Calculated properties

1. wurtzite GaN (P63mc), vacancy of Ga next to interstitial F, in its lowest form at each charge: HSE (remark: not checked against measurements) relaxation volume of the defect with charge -1, electron chemical potential at the VBM 7.7 Å3, relaxation volume at charge -1, Fermi level at the bottom of the conduction band 1.6 Å3, biaxial strain coefficient of the formation energy ((001) plane, tensile strain positive) in charge state -1, Fermi energy at the valence-band maximum -119 meV/%, dE_f/dε for uniaxial stress ∥ [100] (ε > 0 in tension, q = -1, EF = E_VBM, min. over orientations) -67 meV/%, max. dE_f/dε over orientations (uniaxial stress ∥ [100], tensile ε > 0, q = -1, EF = E_VBM) -19 meV/%
2. gas-phase reaction Hf(N(CH3)2)3Cp + cyclo[OSiH2OSiH2] → Hf(OSiH2OSiH2N(CH3)2)(N(CH3)2)2Cp, second reactant: a molecular model of a siloxane ring of two Si; surface modeled: silica: PW6B95-D3(BJ)//ωB97X-D3(BJ) (remark: not checked against measurements) ΔHr(T = 298 K) -193.3 kJ mol⁻¹
3. amorphous gallium-zinc oxide (5:1 Ga:Zn), O atom (bonded to 3 Ga; 3.74 Å from the defect) at interstitial H (charge +1; as a hydroxyl; nearest metals Ga at 2.5 Å, Zn at 2.6 Å, Ga at 2.8 Å, Ga at 3.4 Å and Zn at 3.5 Å): LAK on r2SCAN geometries (remark: such values missed their lab check; a learned potential made the glass; includes a lasting rearrangement of the glass) ¹⁷O QCC (C_Q) 5.26 MHz
4. gas-phase dissociative electron attachment e⁻ + InMe(SiH3) → In(SiH3) + CH3⁻: CCSD(T)//ωB97X-D3(BJ) (remark: not checked against measurements) thermodynamic threshold energy at 0 K 1.14 eV
5. Si-I, substitutional Co dopant (CoSi), charge -1, spin 1, about Cs symmetry, nucleus: Si with 4 Si at 2.33 to 2.36 Å, 3.89 Å from the atom with the most spin, mean of 4 alike: HSE spin density integrated over the atom's Voronoi cell 0.017 electrons, atomic s spin population ρs (PAW sphere) 0.002 electrons, p-projected spin magnetization within the atom's PAW sphere 0.004 electrons, d-orbital spin population in the atom's PAW sphere 0.001 electrons
6. Mo_Si at the Σ11 (113)[1-10] symmetric tilt grain boundary in CaF2-type CoSi2, one solute atom per 0.94 nm²: GGA-PBEsol (remark: not checked against measurements; the fracture surfaces are metastable) Rice-Wang embrittlement energy per solute atom, signed negative for embrittlers and positive for cohesion enhancers, solute not redistributed after cleavage 0.55 eV
7. RuAl (Pm-3m), Zn diffusion by exchange with a vacancy, on Al's site, paired with a vacancy of Al: r²SCAN (remark: a structure wasn't relaxed in its final electronic state) zinc Bader net charge in the minimum-energy state 0.25 e, Zn magnetic moment in the lowest-energy configuration 0.0 μB, relaxation volume in the lowest-energy state -0.9 Å3, closest Zn-Ru contact in the lowest-energy structure 2.57 Å, closest Zn-Al contact in the lowest-energy structure 2.93 Å
8. amorphous gallium-zinc oxide (1:2 Ga:Zn), Zn atom (neighbours O at 1.97, 2.00, 2.01 and 2.05 Å; H at 1.78 Å; nearest metal Zn at 2.62 Å; 1.78 Å from the defect) at interstitial H (charge 0; as H on metal; nearest metals Zn at 1.8 Å, Zn at 1.8 Å, Zn at 2.0 Å, Zn at 2.6 Å and Ga at 2.8 Å): HSE06 on r2SCAN geometries (remark: a learned potential made the glass; the structure isn't a minimum in HSE06; this form is never the stable one in HSE06) s contribution to the local spin moment in the PAW sphere -0.013 electrons, p-projected spin density integrated over the atomic PAW sphere 0.000 electrons, d-projected spin population within the atomic PAW sphere 0.063 electrons
9. ScAl7N8 (Cm), interstitial Ta, an ordered alloy: HSE shortest Ta–N separation, defect charge -2 2.12 Å
10. SiHOH* → OH* + SiH* on Ru(10-11): harmonic transition-state theory on rev-vdW-DF2 (remark: this method missed its lab check on barriers) decadic logarithm of the forward rate coefficient in s⁻¹ at 200 °C 4.5, decadic logarithm of the forward rate coefficient in s⁻¹ at 300 °C 5.8, decadic logarithm of the forward rate coefficient in s⁻¹ at 400 °C 6.8, 300 °C reverse rate constant per site at unit coverages, log10(k/s⁻¹) 5.6
11. reaction of Al(CH3)2Cl with HI to form Al(CH3)ClI and CH4 in the gas phase: transition-state theory with Eckart tunneling on PW6B95-D3(BJ)//ωB97X-D3(BJ) (remark: the same calculation in ωB97M-V missed its lab check on rates) log10(k∞/cm³ molecule⁻¹ s⁻¹) at 100 °C -15.0, log10(k∞/cm³ molecule⁻¹ s⁻¹) at 200 °C -14.6, log10(k∞/cm³ molecule⁻¹ s⁻¹) at 300 °C -14.3, log10(k∞/cm³ molecule⁻¹ s⁻¹) at 400 °C -14.1
12. tetragonal (P42/nmc) HfO2 with Bi on 12.5% of the cation sites and compensating vacancies on 3.12% of the O sites, stress-free, one quasi-random Hf28Bi4O62 cell: r2SCAN+rVV10 (remark: this method missed its lab check; the tetragonal cell is distorted, and is tetragonal only on average) orientationally averaged static dielectric constant, clamped cell 33.0, lowest principal static κ at fixed strain 23.5, ε2^S (static, ε1^S ≤ ε2^S ≤ ε3^S, principal values) 31.6, largest principal static dielectric constant at fixed strain 43.9
13. atomic Si adsorbed on Si-terminated PtSi(011) (axes b < a < c): rev-vdW-DF2 shortest adsorbate-surface Si-Si bond length 2.38 Å, shortest Si-Pt distance (adsorbate Si, surface Pt) 2.59 Å
14. SrPd2Bi2 (P21/m), r2SCAN structure, axes b < a < c: PBEsol + Boltzmann transport with a constant mean free path (remark: not checked against measurements; without dispersion, so weakly bound layers or chains may lie too far apart) orbital contribution to the transverse MR ratio (3-axis avg., B·λ = 100 T·nm) 3.5 %, orbital contribution to the transverse MR ratio (3-axis avg., B·λ = 1000 T·nm) 63 %, longitudinal Lorentz-force magnetoresistance Δρ/ρ0 (three-axis mean, B × mean free path = 100 T nm) 1.9 %, longitudinal Lorentz-force magnetoresistance Δρ/ρ0 (three-axis mean, B × mean free path = 1000 T nm) 24 %
15. aqueous half-reaction [Mn(OH)2(H2O)4]⁺ + e⁻ ⇌ [Mn(OH)2(H2O)3] + H2O: r2SCAN-D4/SMD//B3LYP-D4 with no outer waters and a literature proton hydration energy (remark: the same calculation in ωB97M-V/SMD missed its lab check; the method's mean absolute error on like measurements is 0.26 V) standard redox potential (vs. SHE) -0.19 V
16. CNC* → CN* + C* on Ni(111): harmonic transition-state theory on rev-vdW-DF2 (remark: this method missed its lab check on barriers) decadic logarithm of the forward rate coefficient in s⁻¹ at 200 °C 6.9, decadic logarithm of the forward rate coefficient in s⁻¹ at 300 °C 8.1, decadic logarithm of the forward rate coefficient in s⁻¹ at 400 °C 8.9, 300 °C reverse rate constant per site at unit coverages, log10(k/s⁻¹) 4.2